| Crystal | System | Theory | Remark | Result |
|---|---|---|---|---|
| a free-standing (001) film of 6 cation layers cut from non-polar orthorhombic (Pbcn) ZrO2 | indexed on a 5.0 × 5.6 × 5.2 Å cell, with 2 H2O taken up on each face per 28 Å² cell | one-shot HSE06 on r2SCAN+rVV10 orbitals and geometries | not checked against measurements; the Pbcn crystal isn't quite a minimum; it may have no barrier to the lower form; sensitive to the arrangement of H; only metastable; the k-mesh can miss a band edge | EA (bulk band edge, mean of both faces) 1.38 eV |
| freestanding (111)-oriented Hf₀.₅Zr₀.₅O₂ thin film 5 cation layers thick, cut from the ferroelectric orthorhombic Pca2_1 phase | polar axis c, Hf and Zr in alternate planes, at +1.5% biaxial strain, with 1 × (OH⁻ added on the positive face and H⁺ added on the negative face) per 47 Å² cell | r2SCAN+rVV10 | not checked against measurements; sensitive to the arrangement of H; the k-mesh can miss a band edge | electron affinity from the bulk CBM at the positive polar surface 2.48 eV; bulk-referenced electron affinity (negative polarization face) 1.79 eV |
| unsupported 8-cation-layer HfO₂ (011) slab cleaved from the monoclinic P21/c phase | substitutional NH on O sites, 3 per side per 37 Å² cell | one-shot HSE06 on r2SCAN+rVV10 orbitals and geometries | not checked against measurements; sensitive to the arrangement of H; the k-mesh can miss a band edge | EA (bulk band edge, mean of both faces) 0.59 eV |
| suspended 6-cation-layer-thick TiO₂ membrane cut parallel to the (001) plane of anatase (I41/amd) | bare surfaces | one-shot HSE06 on r2SCAN+rVV10 orbitals and geometries | not checked against measurements; one-shot gaps come out too wide in this compound; the k-mesh can miss a band edge | electron affinity χ (two-surface average) 3.77 eV; calculated energy gap (counting any surface states) 3.73 eV |
| unsupported (112̄0) slab of corundum-type α-Al₂O₃ (space group R3̄c) containing 6 cation layers | orientation referred to a 4.8 Å × 4.8 Å × 13.0 Å cell, in-plane strain εxx = εyy = +2%, uncovered faces | r2SCAN+rVV10 | not checked against measurements; the k-mesh can miss a band edge | EA (bulk band edge, mean of both faces) 1.86 eV |